With DFT-r2SCAN, we obtain for an H atom (neighbours In at 1.82 Å (which has 4 O), In at 1.93 Å (5 O); nearest O at 2.54 and 2.61 Å) at an O vacancy holding two H (charge 0; as one H on metal and a hydroxyl; the missing O was bonded to 3 In; nearest metals In at 2.0 Å, In at 2.1 Å, In at 2.3 Å, Zn at 3.0 Å and Zn at 3.2 Å) in a-InGaZnO4 (remark: such values missed their lab check, which had only other elements; a learned potential made the glass; it may ionize in a larger cell; includes a lasting rearrangement of the glass) a C_Q(²H) of 0.063 MHz and an EFG asymmetry parameter η of 0.18.
Calculations on an O vacancy in bixbyite diindium trioxide (charge +1, spin 1/2, about C1 symmetry, nucleus: In with 6 O at 2.12 to 2.23 Å, 6.75 Å from the atom with the most spin) with DD-PBE0 on HSE06 geometries (remark: probably depends on the cell's size; the isotropic part lacks core polarization) yield an indium-115 isotropic HFC constant of 155 MHz and an anisotropic ¹¹⁵In hyperfine interaction constant b (A∥ = a + 2b) of 1.25 MHz.
With DFT-r2SCAN, we obtain for interstitial H near the interface of SiO2 on Si(110) (1.5 Å into the Si from interface 1, bonded to 2 Si at charge +1, bonded to 1 Si at charge -1) (remark: one site in one model; a metastable level in HSE06; its depth differs with its charge; the same calculation in HSE06 missed its lab check) a thermodynamic transition level ε(0/-1) relative to the Si valence band maximum of 0.58 eV.
With LC-ωPBE-D3(BJ)/SMD//B3LYP-D4, we obtain for phosphorus–oxygen bond rupture in a cluster model of P2O5–SiO2 glass, PO(OH)2-OPO(OH)2, on reaction with HF in aqueous media (1 M etchant, 3 more waters treated explicitly, associative channel) (remark: this method missed its lab check; in ωB97M-V/SMD it lies below a neighboring minimum, so is no barrier from that side) a G(TS2) − G(separated reactants) for H transfer at 25 °C of 29.5 kJ/mol.
With DFT-r2SCAN, we obtain for the vacancy-mediated jump of one In solute atom into an adjacent vacant Au site in Au (gold) in Fm-3m (jump vector (0, 0.5, 0.5) in fractional coordinates, jump length 2.92 Å) (remark: not checked against measurements) an energy barrier Eb of 0.36 eV.
Calculations on gaseous B(OMe)2 (name: dimethoxoboron) with binary-encounter-Bethe (BEB) theory on Hartree-Fock orbitals with an ωB97M-V threshold (remark: not checked against measurements) yield a σ_ion (total, electron impact, 50 eV) of 9.01 Å², a σ_ion (total, electron impact, 70 eV) of 9.90 Å², a σ_ion (total, electron impact, 100 eV) of 9.93 Å², a σ_ion (total, electron impact, 200 eV) of 8.22 Å², a σ_ion (total, electron impact, 500 eV) of 4.98 Å² and a σ_ion (total, electron impact, 1000 eV) of 3.06 Å².
With scalar-relativistic r2SCAN, we obtain for an isolated pair of neutral H and Ga atoms (lowest electronic state found, spin-unrestricted) a number of excess majority-spin electrons at a distance of 0.25 Å of 2, a number of excess majority-spin electrons at a distance of 0.3 Å of 2, a number of excess majority-spin electrons at a distance of 0.35 Å of 2, a number of excess majority-spin electrons at a distance of 0.4 Å of 2, a number of excess majority-spin electrons at a distance of 0.45 Å of 2 and a number of excess majority-spin electrons at a distance of 0.5 Å of 2.
Calculations on the reaction O-H* + HfCl4 → O-HfCl3* + HCl (first ligand exchange) on hydroxylated hexagonal La2O3(0001) surface with 10.0 OH/nm² (1.20 nm² surface cell) with transition-state theory on RPBE//r2SCAN+rVV10 (remark: r2SCAN+rVV10 missed its lab check on barriers; a higher saddle may lie on the way; a lower path may exist; other bonds change too; the saddle may be that of another motion) yield a log10 of the rate constant in s⁻¹ from the adsorbed state at 100 °C of -2.9, a log10 of the rate constant in s⁻¹ from the adsorbed state at 200 °C of 0.4, a log10 of the rate constant in s⁻¹ from the adsorbed state at 300 °C of 2.6 and a log10 of the rate constant in s⁻¹ from the adsorbed state at 400 °C of 4.1.
Calculations on (Al, Nb) co-doped monoclinic HfO2 (P21/c) with 6.25% Al and 6.25% Nb on the cation sites (Hf28Al2Nb2O64 SQS supercell, one configuration, matched to the polar phase's (001) plane at 0% biaxial strain, own lowest-energy orientation) with r2SCAN+rVV10 yield an average QTAIM atomic charge of Al of 2.60 e, an average QTAIM atomic charge of Hf of 2.72 e, an average QTAIM atomic charge of Nb of 2.88 e and an average QTAIM atomic charge of O of -1.36 e.
With rev-vdW-DF2//r2SCAN+rVV10, we obtain for the reaction Al* + 3 F* + 2 SiCl4(g) → AlFCl2(g) + 2 SiFCl3(g) at the added Al atom (originally bonded to 5 F) on α-AlF3(01-12) carrying one AlF3 adspecies (1.92 nm² surface cell) (remark: r2SCAN+rVV10 missed its lab check on which materials etch) a ΔE_overall per atom removed of 2.37 eV.
With r2SCAN molecular dynamics, we obtain for the S primary knock-on atom (PKA) in MoS2 (moly disulfide) (2H polytype, coordinated by 3 Mo, 150-atom supercell, T = 0 K, r2SCAN+rVV10 lattice parameters, recoil direction about 3° from [000-1] and 128° from the direction to a bonded neighbor, impact parameter 0.2 Å with the Mo atom 4.7 Å ahead, single trajectory at a recoil energy of 8.29 eV) an E_kin of the PKA at 4.52 fs of 7.68 eV, an E_kin of the PKA at 6.17 fs of 7.26 eV, an E_kin of the PKA at 7.87 fs of 6.78 eV, an E_kin of the PKA at 11.47 fs of 5.74 eV, an E_kin of the PKA at 17.52 fs of 4.09 eV and an E_kin of the PKA at 27.79 fs of 1.96 eV.
With r2SCAN-D4//ωB97X-D3(BJ), we obtain for the gas-phase dissociation Si(NMe2)2(OEt) → Si(NMe2)(OEt) + NMe2 (remark: not checked against measurements) a bond cleavage energy at 0 K of 1.90 eV.
Calculations on a pair made of a substitutional Ga atom and a substitutional Zn atom in diamond cubic elemental silicon in Fd-3m (charge 0, spin 1/2, about Cs symmetry, nucleus: Si with 1 Zn at 2.32 Å and 3 Si at 2.33 to 2.36 Å, 4.06 Å from the atom with the most spin) with DFT-HSE06 (remark: probably depends on the cell's size; rough, as it's sensitive to the k-mesh; the isotropic part lacks core polarization) yield an isotropic HFCC of ²⁹Si of 14.2 MHz and a ²⁹Si dipolar hyperfine coupling T (A∥ = a_iso + 2T) of -1.42 MHz.
With TASK on r2SCAN geometries, we obtain for tellurium-doped silicon (Fd-3m) with a substitutional dopant concentration of 7.7×10²⁰ cm⁻³ (1.56 at.%) (non-SOC calculation, ordered array of neutral impurities, host at its undoped r2SCAN lattice constants) (remark: the same calculation in HSE06 missed its lab check) a theoretical Δ(EC − EV) on doping for the host-like band edges of -0.127 eV.
With DFT-r2SCAN, we obtain for Y on Zr's site next to interstitial H in HfZrO4 in Pc (polar orthorhombic phase, Hf and Zr in alternate (001) planes, charge -2, C1 symmetry, local vibrational mode: the highest of 3) a harmonic frequency ω of 1462 cm-1, an ω_harm (96-site cell, 1 k-point) of 1460 cm-1 and a harmonic wavenumber with deuterium substituted for the hydrogen atom of the defect of 1047 cm-1.
Calculations on In on the Hf site in m-hafnium(IV) oxide (q = -1, defect density 1×10²⁰ cm⁻³, without phonon-carrier scattering, orientational average) with HSE06 (partly with r2SCAN force constants) + T-matrix and Boltzmann transport (remark: the same calculation in r2SCAN missed its lab check on dopants that give free carriers; the defect's scattering is probably a little low; the host's anharmonic force constants fit less well than usual) yield a phonon thermal conductivity at 300 K with defect-induced force-constant changes but no mass difference of 12.3 W/m-K.
Calculations on Zn on the Si site in 4H-carborundum (4H polytype, charge +1, spin 3/2, on the hexagonal site of Si, about C3v symmetry, nucleus: Si with 4 C at 1.87 to 1.88 Å, 1.87 Å from the atom with the most spin, mean of 3 alike) with DD-PBE0 on HSE06 geometries (remark: the isotropic part lacks core polarization) yield an isotropic HFCC of ²⁹Si of 6.08 MHz and a ²⁹Si dipolar hyperfine coupling T (A∥ = a_iso + 2T) of -0.44 MHz.
Calculations on the band of the Si-H stretch of SiH bonded to two Ge and Si (one mode per cell) at the reacting site after the step SiH2Cl2(g) → SiHCl2* + H* (at the two atoms of one dimer (bare Si and bare Si)) on clean Si0.5Ge0.5(001)-2×1 (cell area 2.5 nm²) with r2SCAN+rVV10 (remark: not checked against measurements; this method's intensities are noisy on Si and Ge, and weak ones by twofold or more; the product may have lower forms) yield an IR intensity per cell from the dynamic dipole normal to the surface of 9.1 km/mol.
Calculations on an In atom (bonded to 5 O; 3.48 Å from the defect) at interstitial H (charge +1; as a hydroxyl; nearest metals Ga at 2.5 Å, In at 2.6 Å, In at 2.6 Å, Zn at 2.8 Å and In at 2.9 Å) in amorphous In-Ga-Zn oxide (In:Ga:Zn = 2:1:1) with HSE06 on r2SCAN geometries (remark: such values missed their lab check, which had only other elements; a learned potential made the glass; the sign means little, as η is near 1) yield a ¹¹⁵In C_Q of -336 MHz.
With DFT-r2SCAN, we obtain for tetragonal (P42/nmc) ZrO2 with Al on 6.25% of the cation sites, Si on 3.12% of the cation sites and compensating vacancies on 1.56% of the O sites (stress-free, one quasi-random Zr29Al2SiO63 cell) (remark: the same calculation in r2SCAN+rVV10 missed its lab check; the tetragonal cell is distorted, and is tetragonal only on average; the cell is held, and may deform if free) a one third of the trace of the static dielectric tensor at fixed strain of 37.0, a lowest principal static dielectric constant at constant strain of 21.0, a second-largest principal static permittivity at constant strain of 37.0 and a maximum principal static dielectric constant, strain-clamped of 53.0.
With rev-vdW-DF2//r2SCAN+rVV10, we obtain for the removal of one surface atom as Ru(g) on initially clean RuAl(110) after adsorption of 8.0 Cl atoms per nm² (1.00 nm² surface cell) (remark: not checked against measurements; an upper bound; r2SCAN+rVV10's magnetism here may be an artefact) a ΔE_rem (minimum over sites found, any ligands supplied by the surface) of 7.02 eV.
Calculations on gaseous GeH2F2 (name: difluorogermane) with ωB97M-V//ωB97X-D3(BJ) yield an E(cation, optimized) − E(cation, neutral geometry) of -0.55 eV.
Calculations on a Ni interstitial defect in Ta4N3 in I4/mmm (alloy with ordered site occupancies) with DFT-r2SCAN yield a net Bader charge of nickel of -1.40 e, a Ni magnetic moment of 0.0 Bohr magnetons, a V_rel of 10.6 Å³ and a minimum Ni-Ta distance of 2.25 Å.
With transition-state theory on r2SCAN+rVV10, we obtain for the reaction benzaldehyde → C7H5O* + H* (by C-H scission) on bare W(110) slab (cell footprint 1.13 nm², gas pressure set to 10 Pa) (remark: this method missed its lab check on sticking probabilities; a lower path may exist; assumes that the H is carried off) a log10 of the net turnover frequency in s⁻¹ at 150 °C, neglecting competing reactions of 4.4, a log10 of the net turnover frequency in s⁻¹ at 250 °C, neglecting competing reactions of 4.3, a log10 of the net turnover frequency in s⁻¹ at 350 °C, neglecting competing reactions of 4.3 and a log10 of the net turnover frequency in s⁻¹ at 450 °C, neglecting competing reactions of 4.3.
Calculations on the coincidence interface of IrAl(110) with O-terminated α-quartz SiO2(0001) (matched at 10:6 surface cells, rotated by 0°, SiO2 strained by 1.4% and -0.6%) with r2SCAN+rVV10 (remark: not checked against measurements; an idealized interface; a lower structure may exist; the partner has distorted; the bare oxygen-rich face may have a lower form) yield a work of cleaving inside the IrAl, leaving its interfacial layer attached of 4.3 J/m^2.
With r2SCAN+rVV10, we obtain for substitutional CH on the S site in freestanding single-layer 1T-SnS2 (remark: one charge is never the lowest in HSE06 (negative U); such values missed their lab check) a (+/0) charge transition level above the VBM of 0.80 eV, a (+/0) charge transition level below the CBM of 1.15 eV, an absolute (+1/0) transition level (vacuum level = 0) of -6.31 eV, a (0/-) charge transition level above the VBM of 0.76 eV, a (0/-) charge transition level below the CBM of 1.19 eV and an absolute (0/-1) transition level (vacuum level = 0) of -6.35 eV.
With LAK on r2SCAN geometries, we obtain for an In atom (bonded to 5 O; 3.84 Å from the defect) at interstitial H (charge +1; as a hydroxyl; nearest metals Ga at 2.4 Å, In at 2.6 Å, In at 2.9 Å, In at 3.1 Å and In at 3.3 Å) in amorphous In-Ga-Zn oxide (In:Ga:Zn = 10:1:1) (remark: such values missed their lab check, which had only other elements; a learned potential made the glass; includes a lasting rearrangement of the glass) a ¹¹⁵In C_Q of 240 MHz.
Calculations on the reaction [C6H6N]* + MoCl5 → Cl* + [C6H6N]MoCl4 at a full inhibitor layer of aniline (bound by aniline + OH* → C6H6N* + H2O; 2.7 per nm²), less one molecule per cell, on a-TiO2 slab with 4.1 surface OH per nm² (cell footprint 1.46 nm², gas pressure set to 10 Pa) with transition-state theory on optB88-vdW//r2SCAN+rVV10 (remark: not checked against measurements; in the adsorbed product the ligand only bridges to the surface; one patch of a glass that a learned potential made; the separated products may be too high; with estimated vibrations) yield a base-10 logarithm of the product desorption rate constant in s⁻¹ at 400 °C of 12.6.
With r2SCAN+rVV10, we obtain for one Cu atom on free-standing pristine monolayer 1H-WSe2, at 2% biaxial tension (at the transition state for passing through) a distortion energy of the sheet of 2.60 eV.
Calculations on a free-standing (110) slab of monoclinic (P21/c) ZrO2 with 8 cation layers (with 3 adsorbed HCl per face in a 39 Å² surface unit cell) with LDA on r2SCAN+rVV10 geometries (remark: not checked against measurements; sensitive to the arrangement of H) yield an absolute electrostatic potential energy difference between the vacuum regions on either side of the slab of 0.00 eV.
With r2SCAN-D4//PBE0-D3(BJ), we obtain for the gas-phase reaction Ge(dmamp)2 → Ge(dmamp) + dmamp (dmamp: 1-dimethylamino-2-methyl-2-propoxo) (remark: not checked against measurements) a bond dissociation enthalpy (BDE) at 298 K of 358.9 kJ/mol.
With scalar-relativistic ωB97M-V, we obtain for an isolated pair of neutral Br and Bi atoms (lowest electronic state found, relative to the separate atoms) (remark: not checked against measurements; lacks spin-orbit coupling, which matters here) an interaction potential at an internuclear distance of 1.8 Å of 8.146 eV, an interaction potential at an internuclear distance of 2 Å of 1.581 eV, an interaction potential at an internuclear distance of 2.2 Å of -1.336 eV and an interaction potential at an internuclear distance of 2.4 Å of -2.435 eV.